Within r2SCAN+D3(BJ), a sheet of HgPtCl6 (C2/m) (1 layer) is found to have an electron affinity χ of 5.49 eV. the (001) YWN3 surface (C2/c, monoclinic) (11.6-Å-thick slab) was studied in PBEsol, where its electron affinity χ equals 4.02 eV. Within HSE06, the (010) VTaO4 surface (P21/c, monoclinic) (7.0-Å-thick slab) is found to have an electron affinity χ of 4.37 eV. Within HSE06+D3, an isolated sheet of SnZnS2 (Cm, monoclinic) (1-layer slab) (remark: doubtful) is found to have an electron affinity χ of 3.81 eV. Within HSE06+D3, an isolated sheet of HgTeCl (P-1, triclinic) (1-layer slab) is found to have an electron affinity χ of 3.85 eV. Within HSE12s, the (001) surface of K2MgH4 (I4/mmm) (13.4 Å film) is found to have an electron affinity χ of 0.64 eV. Within r2SCAN, the (001) Mo4AlS8 surface (I-4m2, tetragonal) (9.7-Å-thick slab) is found to have an electron affinity χ of 5.13 eV. Within r2SCAN+D3(BJ), the (10-11) lutetium(III) oxide surface (R-3c, rhombohedral) (9.2-Å-thick slab) is found to have an electron affinity χ of 2.00 eV. Experimentally, Lu2O3 (Ia-3) has an electron affinity of 2 eV. Within r2SCAN, the (100) CdZn4S2Se3 surface (Imm2, orthorhombic) (5.9-Å-thick slab) is found to have an electron affinity χ of 3.62 eV. Within r2SCAN, the (001) BaAg2GeS4 surface (I222, orthorhombic) (11.9-Å-thick slab) is found to have an electron affinity χ of 3.53 eV. An isolated sheet of indium(III) bromide (C2/m, monoclinic) (3-layer slab) was studied in r2SCAN+D3(BJ), where its electron affinity χ equals 4.31 eV. Within HSE12s, the (100) surface of BaSF (C2/m) (8.8 Å film) is found to have an electron affinity χ of 1.04 eV. the (010) CsK2Cl3 surface (Immm, orthorhombic) (13.1-Å-thick slab) was studied in r2SCAN, where its electron affinity χ equals 0.72 eV. A Sb dopant on a P site (Sb_P) in a sheet of AgP2VS6 (on 1 of 4 sublattice sites) was studied in r2SCAN+D3(BJ)-ATM (remark: not the ground state; doubtful), where its electron affinity χ equals 5.64 eV. Within r2SCAN, the (001) β-lead(IV) oxide surface (P42/mnm, tetragonal) (3.4-Å-thick slab) is found to have an electron affinity χ of 6.70 eV. the (100) GaAlSb2 surface (Pca21, orthorhombic) (15.0-Å-thick slab) was studied in rev-vdW-DF2, where its electron affinity χ equals 4.45 eV. A sheet of RhSbSe4 (C2/m) (1 layer) was studied in rVV10, where its electron affinity χ equals 5.12 eV. Within PBEsol, the (010) BeCdHgTe3 surface (Cm, monoclinic) (4.3-Å-thick slab) is found to have an electron affinity χ of 3.43 eV. Within r2SCAN, the (100) RbKMgH4 surface (I4mm, tetragonal) (8.1-Å-thick slab) is found to have an electron affinity χ of 0.43 eV. Within HISS+SOC, the (010) GaAl2Sb3 surface (Cc, monoclinic) (19.5-Å-thick slab) is found to have an electron affinity χ of 3.97 eV. An isolated sheet of Ga8Te3Se5 was studied in r2SCAN (remark: doubtful), where its electron affinity χ equals 3.91 eV. An Al dopant on a Mo site (AlMo) (site 3 of 3) in a sheet of W2Mo3S2Se8 (on 1 of 6 sublattice sites) was studied in r2SCAN, where its electron affinity χ equals 5.30 eV. the (11-20) Cd3HgS2Se2 surface (R3m, rhombohedral) (4.2-Å-thick slab) was studied in r2SCAN, where its electron affinity χ equals 3.89 eV. the (100) KPdH surface (Cmcm, orthorhombic) (8.2-Å-thick slab) was studied in r2SCAN, where its electron affinity χ equals 2.45 eV. the (100) LaCuS2 surface (Pnma, orthorhombic) (21.5-Å-thick slab) was studied in r2SCAN+SOC, where its electron affinity χ equals 3.19 eV. Within r2SCAN+D3(BJ), the (010) surface of LaCuO3 (Pbcm) (6.3 Å film) is found to have an electron affinity χ of 3.94 eV. the (100) Sr3GeO surface (Pnma, orthorhombic) (7.1-Å-thick slab) was studied in PBEsol, where its electron affinity χ equals 1.96 eV. Within LDA, the (010) surface of SrN6 (Fddd) (8.6 Å film) is found to have an electron affinity χ of 2.45 eV. the (100) lithium zinc phosphate surface (I-4, tetragonal) (11.8-Å-thick slab) was studied in vdW-DF3-opt1, where its electron affinity χ equals 4.02 eV. Within r2SCAN+rVV10, an isolated sheet of Hf5S7Se3 is found to have an electron affinity χ of 5.01 eV. Within r2SCAN, the (100) KGdPdO3 surface (C2/m, monoclinic) (18.8-Å-thick slab) is found to have an electron affinity χ of 2.43 eV. The (11-20) surface of Na2CdSTe (P3m1) (9.1 Å film) was studied in PBEsol, where its electron affinity χ equals 2.87 eV.